## an isolated pair of neutral Cl and Mo atoms, lowest electronic state found, head-on collision, by centre-of-mass energy
scalar-relativistic r2SCAN results
remark: not checked against measurements
distance of closest approach (at 1 eV): 1.734 Å
distance of closest approach (at 3 eV): 1.667 Å
distance of closest approach (at 10 eV): 1.516 Å
distance of closest approach (at 30 eV): 1.302 Å
distance of closest approach (at 100 eV): 1.032 Å
distance of closest approach (at 300 eV): 0.795 Å

## Rh(111) bearing 1.0 terrace F per nm², etch step *Rh + *F → RhF(g) (the Rh is an adatom, and takes F from the terrace), 0.99 nm² cell
r2SCAN+rVV10 results
remark: not checked against measurements; its electronic state is in doubt; r2SCAN+rVV10's magnetism here may be an artefact; the open-shell product is less sure; the saddle may be that of another motion
overall barrier (largest rise from any state to a later one, desorption included): 3.91 eV

## Si₄O₅N₂ (amorphous), one triplet O2 molecule, at one cell's lowest site, centred 2.69 Å from the nearest atom of the undisturbed glass, closest contact O to O 2.77 Å, at rest
r2SCAN+rVV10 results
remark: a learned potential made the glass; the search can miss sites where the gas takes an electron or reacts
harmonic wavenumber of the guest with the glass held still (highest mode): 1630 cm-1
harmonic wavenumber of the guest with the glass held still (2nd highest mode): 180 cm-1
harmonic wavenumber of the guest with the glass held still (3rd highest mode): 170 cm-1
harmonic wavenumber of the guest with the glass held still (4th highest mode): 100 cm-1
harmonic wavenumber of the guest with the glass held still (5th highest mode): 90 cm-1
harmonic wavenumber of the guest with the glass held still (6th highest mode): 40 cm-1

## F⁻ formation from gaseous CHF=CF by electron-induced ion-pair dissociation, leaving CHFC⁺, parent molecule: 1,2-difluorovinyl radical
ωB97M-V//ωB97X-D3(BJ) results
remark: not checked against measurements
thermochemical threshold energy at 0 K: 11.88 eV

## densified glassy SiO₂, reaction Si-O + HF → Si-F + H-O of one molecule with one Si-O bond, at one 1.63 Å bond picked as typical, with the attacked Si bonded to 4 O, and the leaving O to 2 Si at an angle of 131° to the bond, with the molecule beside it, before it reacts
r2SCAN+rVV10 results
remark: the glass is a bond-switching model
Bader charge of the attacked Si: 3.26 e
Bader charge of the leaving O: -1.63 e
Bader charge of the molecule's F: -0.80 e
Bader charge of the transferred H: 0.76 e

## amorphous 1:3:6 indium-gallium-zinc oxide, O atom (bonded to 2 Ga; 3.86 Å from the defect) at an O vacancy holding one H (charge -1; as H on metal; the missing O was bonded to 2 Ga and 1 Zn; nearest metals Ga at 1.8 Å, Zn at 2.0 Å, Ga at 2.4 Å, Zn at 2.5 Å and Zn at 3.1 Å)
LAK on r2SCAN geometries results
remark: such values missed their lab check; a learned potential made the glass; it may ionize in a larger cell; metals trap two of the electrons, and in HSE06 such forms are almost never as stable as charge +1; the sign means little, as η is near 1
quadrupole coupling C_Q of ¹⁷O: -4.78 MHz

## CF₃C(O)₂CHC(O)CF₂O adsorbed on the Cu(111) surface
rev-vdW-DF2 results
remark: this method missed its lab check
formation energy (against H2O(g), CH4(g), HF(g) and H2(g)): 10.26 eV

## vacuum-separated ZrO₂ (001) slab containing 3 cation planes and constructed from the non-centrosymmetric orthorhombic structure (space group Pca2_1), polar axis c, with 1 × (F⁻ added on the positive face and O replaced by F on the negative face) per 27 Å² cell
r2SCAN on r2SCAN+rVV10 geometries results
remark: not checked against measurements; rough, as the bare film leaves this phase
energy change from the bare film (per pair of charges put on the faces, taking up HF and giving off H2O, negative if favorable): -1.434 eV

## vanadium on W's site in free-standing monolayer WS2 (2H) under 2% biaxial compression
hybrid DFT (HSE06) results
remark: a hybrid suits the metal reservoir poorly; a lower bound, as the guest's own compounds aren't counted; not checked against measurements
formation energy when neutral (W-rich, with V from bcc V): 0.06 eV
formation energy when neutral (S-rich, with V from bcc V): -2.64 eV

## clean Ru(0001), reaction MoF6 → MoF5* + F* (dissociative adsorption), 1.01 nm² cell
r2SCAN+rVV10 results
Bader charge of the reacting Mo atom at the transition state: 2.32 e
Bader charge of the reacting F atom at the transition state: -0.66 e

## adsorbate-free amorphous Al₂O₃, ligand transfer O* + NbF5 → O-NbF4* + F*, which hands F to a top Al atom (originally bonded to 3 O), 1.11 nm² cell
RPBE//r2SCAN+rVV10 results
remark: not checked against measurements; a ligand has nearly transferred in the adsorbed state; one patch of a glass that a learned potential made; other bonds change too
adsorption energy before reaction (negative if bound): -1.72 eV

## AgSbTe2 (P4/mmm), r2SCAN structure
HSE06 + Boltzmann transport with a constant mean free path results
remark: not checked against measurements; without dispersion, so weakly bound layers or chains may lie too far apart; the lattice has imaginary phonons at 295 K in one or more functionals
transverse orbital magnetoresistance Δρ/ρ (averaged over three axes, with field times mean free path at 100 T nm): 7.7 %
transverse orbital magnetoresistance Δρ/ρ (averaged over three axes, with field times mean free path at 1000 T nm): 240 %
longitudinal orbital magnetoresistance Δρ/ρ (averaged over three axes, with field times mean free path at 100 T nm): 3.0 %
longitudinal orbital magnetoresistance Δρ/ρ (averaged over three axes, with field times mean free path at 1000 T nm): 52 %

## the reaction WI3* → WI2* + I* on W(110)
harmonic transition-state theory on RPBE//rev-vdW-DF2 results
remark: a bond is so stretched that an adsorbate may be little more than its pieces
log10 of the forward rate constant in s⁻¹ (200 °C): 9.4
log10 of the forward rate constant in s⁻¹ (300 °C): 9.9
log10 of the forward rate constant in s⁻¹ (400 °C): 10.3
log10 of the backward rate constant in s⁻¹ (300 °C, per site at unit coverages): 8.4

## the aqueous oxidation of the Ge-Ge bond of Ge(OH)3-GeH3 (a cluster model of germanium) by peracetic acid, 3 further explicit waters, etchant at 1 mol/L, multistep oxidation
ωB97M-V/SMD//B3LYP-D4 results
remark: this method missed its lab check; ωB97M-V's barriers for Ge and SiGe are far above those from measured etch rates
Gibbs energy barrier at 25 °C (largest rise from the reactants or any minimum reached first): 120.5 kJ/mol
log10 of the Eyring rate per bond in s⁻¹ (25 °C, 1 mol/L of etchant): -8.3
log10 of the second-order Eyring rate constant per bond in L mol⁻¹ s⁻¹ (25 °C, dilute limit): -8.3

## wurtzite GaN (P63mc), Cu on Ga's site, charge +1, spin 3/2, about C3v symmetry, nucleus: Cu with 4 N at 1.96 Å, part of the defect and with the most spin
DD-PBE0 on HSE06 geometries results
remark: transition-metal guests' couplings missed their lab check; the orbital term is left out, and may be large
axial ⁶³Cu hyperfine coupling b (A∥ = a + 2b): 1.89 MHz

## clean Mo(110), (dimethylamino)dimethyl(3,3,3-trifluoropropyl)silane adsorbed, 1.12 nm² cell
transition-state theory on r2SCAN+rVV10 results
Arrhenius activation energy of molecular desorption (250 °C): 1.45 eV
log10 of the prefactor of molecular desorption in s⁻¹ (250 °C): 19.9
log10 of the rate constant of molecular desorption in s⁻¹ (150 °C): 2.5
log10 of the rate constant of molecular desorption in s⁻¹ (250 °C): 5.9
log10 of the rate constant of molecular desorption in s⁻¹ (350 °C): 8.1
log10 of the rate constant of molecular desorption in s⁻¹ (450 °C): 9.7

## α-Si₃N₄, B-for-N substitution, on the 2a site with 3 Si neighbours at a mean 1.73 Å
r2SCAN with HSE06 band edges results
remark: the host's gap may be too narrow
transition level above valence band (+1/0): 0.75 eV
transition level below conduction band (+1/0): 5.38 eV
transition level above valence band (0/-1): 3.92 eV
transition level below conduction band (0/-1): 2.21 eV
transition level above valence band (-1/-2): 5.03 eV
transition level below conduction band (-1/-2): 1.10 eV

## amorphous InGaZnO₄ surface with an OH density of 6.9 nm⁻², reaction Ru(tmm)(CO)3 → Ru(tmm)(CO)2* + CO (Ru(tmm)(CO)3 = tricarbonyl(trimethylenemethane)ruthenium) at a full inhibitor layer of butanethiol (bound by BuSH + OH* → C4H9S* + H2O; 5.2 per nm²), 1.16 nm² cell, gas at 10 Pa
transition-state theory on optB88-vdW//r2SCAN+rVV10 results
remark: not checked against measurements; from a constrained structure, not a true saddle; one patch of a glass that a learned potential made; the final products' energy is unknown; the slab has a lower form; with estimated vibrations
log10 of the net rate per site in s⁻¹, ignoring competing reactions (150 °C): -64.3
log10 of the net rate per site in s⁻¹, ignoring competing reactions (250 °C): -52.1
log10 of the net rate per site in s⁻¹, ignoring competing reactions (350 °C): -43.8

## zinc-blende InSb, Ru-for-In substitution
r2SCAN+rVV10 results
remark: the spin is unsure
unpaired electrons (charge +1): 0.0
unpaired electrons (charge 0): 1
local moment on the Ru atom (charge 0, in its PAW sphere): 0.56 μB

## C in place of one Ti atom 4.5 Å below the Ti(0001) surface, C relaxes off the site
BEEF-vdW on rescaled rev-vdW-DF2 geometries results
remark: the same calculation in rev-vdW-DF2 missed its lab check on pure metals; magnetic, but relaxed without spin; metastable, as a structure with a displaced host atom lies over 1 eV lower
substitution energy (C taken from gaseous CH4 minus 2 H2, Ti returned to solid Ti): 2.47 eV

## B at the Σ11 (113)[1-10] symmetric tilt grain boundary in fcc Ir, interstitial, 8.16 solute atoms per nm²
LAK + Landauer transport results
remark: the same calculation in r2SCAN missed its lab check on pure metals' clean boundaries; may not be converged
specific resistance added to the clean boundary's: 0.152 fΩ m²
specific resistance: 0.451 fΩ m²
mean electron reflection probability: 47.5 %
Landauer conductance per area: 1.053 ×10¹⁵ S/m²

## amorphous gallium-zinc oxide (1:1 Ga:Zn), O atom (bonded to 2 Ga and 1 Zn; 3.04 Å from the defect) at an O vacancy holding one H (charge -1; as H on metal; the missing O was bonded to 2 Ga and 2 Zn; nearest metals Ga at 1.5 Å, Ga at 1.6 Å, Zn at 1.9 Å, Zn at 2.4 Å and Zn at 2.9 Å)
LAK on r2SCAN geometries results
remark: such values missed their lab check; a learned potential made the glass; metals trap two of the electrons, and in HSE06 such forms are almost never as stable as charge +1
quadrupole coupling C_Q of ¹⁷O: 4.81 MHz

## an isolated pair of neutral Y and Cs atoms, lowest electronic state found, head-on collision, by centre-of-mass energy
scalar-relativistic r2SCAN results
remark: not checked against measurements
distance of closest approach (at 1 eV): 2.543 Å
distance of closest approach (at 3 eV): 2.290 Å
distance of closest approach (at 10 eV): 1.962 Å
distance of closest approach (at 30 eV): 1.638 Å
distance of closest approach (at 100 eV): 1.286 Å
distance of closest approach (at 300 eV): 0.979 Å

## GaP (F4̄3m, No. 216), interstitial copper at an intrinsic stacking fault on the (111) plane, charge +1
HSE06 on r2SCAN geometries (VASP) results
remark: not checked against measurements; uncertain by about 0.005 eV from the potential step across the fault
segregation energy (on the lowest site in the fault, negative if bound, from the side of the polar fault on which the guest's energy is lower): 0.112 eV
segregation energy (on the lowest site near the fault, negative if bound, from the side of the polar fault on which the guest's energy is lower): -0.013 eV

## gaseous Hf(OH)I3
ωB97X-D3(BJ) results
dipole moment: 2.62 D

## amorphous 10:1:1 indium-gallium-zinc oxide, In atom (with a share of the trapped electrons; neighbours O at 2.08, 2.09, 2.18 and 2.25 Å; nearest metal In at 3.03 Å; 5.25 Å from the defect) at interstitial H (charge -1; as a hydroxyl; nearest metals In at 2.6 Å, In at 2.6 Å, In at 2.8 Å, In at 2.9 Å and In at 3.0 Å)
DFT (r2SCAN) results
remark: a learned potential made the glass; it may ionize in a larger cell; metals trap two of the electrons, and in HSE06 such forms are almost never as stable as charge +1; includes a lasting rearrangement of the glass
gain of s electrons in the atom's sphere (relative to the same atom without the defect): 0.06

## 4H-SiC (P6₃mc, No. 186), F-for-C substitution, on the quasi-cubic site of C, net spin 0 μB at charge +3 and 1 μB at charge +2, in a metastable form at charge +3
HISS + one-dimensional multiphonon theory with HSE06 coupling results
remark: one charge is never the lowest (negative U); the repulsion is overstated; such values missed their lab check badly, and real capture can be far faster
direct multiphonon capture cross-section at 300 K (hole capture at charge +2): 1.8e-22 cm²

## Al at the coincidence interface of Rh(111) with Al-terminated α-Al2O3(0001), one solute atom per 0.75 nm², matched at 3:1 surface cells, rotated by 30°, Al2O3 strained by -2.2% and -2.2%
DFT (r2SCAN) results
remark: not checked against measurements; an idealized interface, with no sites tried inside the Al2O3; the cell's two interfaces act on each other across the thin layer; the host has moments that may be an artifact
segregation energy from a substitutional site in bulk Rh (negative if bound) (most stable site): -0.39 eV

## gas-phase reaction cyclo[C(CH2CH3)CH2CH2CH2CH2CH] → cyclo[C(CH2CH3)CHCH2CH2CHCH] + H2
PBE0-D3(BJ) results
remark: the same calculation in ωB97M-V missed its lab check on main-group barriers
activation enthalpy at 298 K (one step): 246.6 kJ/mol
activation entropy at 298 K and 1 bar (one step): -2 J/(mol K)

## Si-O bond breaking by OH⁻ (aqueous, SiO_xN_y cluster model SiF₃-OSi(NH₂)₃), 3 further explicit waters, etchant at 1 mol/L, associative path
r2SCAN-D4/SMD//B3LYP-D4 results
remark: this method missed its lab check; no saddle was found, so a constrained structure stands in for it
Gibbs energy of the first transition state relative to the separated reactants (Si-O forms, 25 °C): 34.1 kJ/mol

## bare AlN(101̄0) surface, surface Al atom (bonded to 3 N, and to Cl of the adsorbate; level with the adsorbate-free surface's top heavy atom; Al-N 1.78 to 1.90 Å, Al-adsorbate Cl 2.35 Å; one of 2 alike) beside intact adsorbed ZrCl4, coverage 1.08 per nm²
PBEsol ΔSCF on r2SCAN+rVV10 geometries results
remark: its lab check passed, but had no case like this; its calibration, in a metal, may not carry over
core-level Al 2p3/2 binding energy (from the vacuum level of the adsorbate-free surface, calibrated to one measured line): 77.97 eV

## SiF₄ + SiH₃N(CH₃)₂ → SiF₃N(CH₃)₂ + SiH₃F (gas-phase ligand exchange)
r2SCAN-D4//ωB97X-D3(BJ) results
remark: not checked against measurements
activation enthalpy at 298 K (from separated reactants, singlet path): 32.5 kJ/mol